Simulation summary

Task: estimate the PBE0@PBE result for thallium bismuth disulfide (space group R-3m).
Answer: calculated energy band gap 1.06 eV
When TlBiS2 (R-3m) is measured, the band gap is 0.4 eV.

Q: What does rVV10 give for Br substituting for Se in MoSeTe (space group P-6m2) (1 in 8) (remark: doubtful: the moment doesn't fit the electron count, so bands are partly filled on this k-mesh)?
A: The net μ_spin per cell is 0.556 μ_B and the largest single-site spin moment (m_max) is 0.180 μ_B.

Q: What does LDA give for ZnMgO2(110) (space group P4/mmm) (slab thickness = 4.2 Å)?
A: The E_vac − E_CBM is 3.10 eV.

Task: estimate the PBE+D3(BJ) result for a nanosheet of WSTe (space group R3m) (layer count 2).
Answer: energy of cleavage 0.80 J/m²